First-principles data

compound	symmetry	case	method	remark	result
LaAlGe	-	(110) film, about 8 Å thick, with Sn for the outermost Al	r2SCAN	-	DOS within ~0.2 eV of E_F 0.458 states/eV per atom
Mn2P2SeS5	-	sheet	PBE	not the ground state; doubtful	workfunction 5.03 eV
Sn2AsI	R-3m, no. 166	(11-20) face, slab thickness = 4.2 Å	LDA	-	mean distance to the closest neighbouring atom 2.786 Å; height difference between the highest and lowest nuclei in the film 2.368 Å; minimum interatomic distance 2.697 Å
CdP2 (cadmium diphosphide)	Pna21, no. 33	neutral P self-interstitial (P_i), 24-atom simulation cell	PBEsol+D3(BJ)	doubtful	M_tot per cell 0.324 μ_B; maximum spin magnetic moment on a single atom 0.089 μ_B